O vacancy with added H near the interface of Al2O3 on In0.5Ga0.5As(001) terminated by As, 2.8 Å into the amorphous Al2O3 from interface 1, the upper As-terminated (001) face of In0.5Ga0.5As against Al2O3
functional: TASK
remark: one site in one model; includes a wider rearrangement of the stack; the same calculation in HSE06 missed its lab check
trap energy ET − EV for the +1/-1 transition, with respect to the In0.5Ga0.5As valence band: 0.65 eV